## gas-phase dissociative ionization e⁻ + NiCpF → NiCp + F⁺ + 2 e⁻
ωB97M-V//ωB97X-D3(BJ) results
remark: not checked against measurements
minimum energy thermochemically required for the reaction at 0 K: 22.54 eV

## the reaction CO* → C* + O* on Al-terminated θ-CuAl2(001)
optB88-vdW//rev-vdW-DF2 results
remark: not checked against measurements
reaction energy with each species adsorbed separately: -2.22 eV

## α-quartz SiO<sub>2</sub>, substitutional carbon on the oxygen site neighboring copper in an interstitial position, charge +1, spin 1, about C1 symmetry, nucleus: Si with 3 O at 1.60 to 1.68 Å and 1 C at 1.79 Å, 1.79 Å from the atom with the most spin
HSE06 results
remark: the ground state is unsure; the isotropic part lacks core polarization
weakest principal silicon-29 hyperfine coupling: 22.4 MHz
intermediate-magnitude principal value of the ²⁹Si hyperfine tensor: 24.9 MHz
²⁹Si A-tensor eigenvalue of greatest magnitude: 26.6 MHz

## N on O's site in amorphous In-Ga-Zn oxide (In:Ga:Zn = 1:2:1), mean over sites, Fermi level at the conduction band minimum, against ½N2 and ½O2
HSE06 (relaxed in HSE06) results
remark: a learned potential made the glass; not checked against measurements, and a related check on crystals missed
formation energy at charge +1: 5.61 eV
formation energy at charge 0: 4.60 eV
formation energy at charge -1: 3.60 eV